First-principles data

Calculations on dissolved Fe in PtAl2 (space group Fm-3m) (rich limits set by the pure elements or spontaneous vacancies, ignoring other compounds) with optB86b-vdW on r2SCAN geometries (remark: the same calculation in r2SCAN missed its lab check) yield an equilibrium activation energy of diffusion by Al vacancies, from its most stable site (Pt-rich) of 1.91 eV and an equilibrium activation energy of diffusion by Al vacancies, from its most stable site (Al-rich) of 5.17 eV.
Calculations on dissolved Sc in RhAl (space group Pm-3m) (rich limits set by the pure elements or spontaneous vacancies, ignoring other compounds) with optB86b-vdW on r2SCAN geometries (remark: the same calculation in r2SCAN missed its lab check) yield an equilibrium activation energy of diffusion by Al vacancies, from its most stable site (Rh-rich) of 2.14 eV and an equilibrium activation energy of diffusion by Al vacancies, from its most stable site (Al-rich) of 3.87 eV.
With PBEsol on r2SCAN geometries, we obtain for dissolved Zr in AuAl2 (space group Fm-3m) (rich limits set by the pure elements or spontaneous vacancies, ignoring other compounds) (remark: the same calculation in r2SCAN missed its lab check) an equilibrium activation energy of diffusion by Al vacancies, from its most stable site (Au-rich) of 1.90 eV and an equilibrium activation energy of diffusion by Al vacancies, from its most stable site (Al-rich) of 2.58 eV.
Calculations on Pt impurity in ScAl (space group Pm3̄m) (rich limits set by the pure elements or spontaneous vacancies, ignoring other compounds) with RPBE on r2SCAN geometries (remark: the same calculation in r2SCAN missed its lab check; this route is in doubt) yield an equilibrium activation energy of diffusion by Al vacancies, from its most stable site (Sc-rich) of 2.55 eV and an equilibrium activation energy of diffusion by Al vacancies, from its most stable site (Al-rich) of 3.76 eV.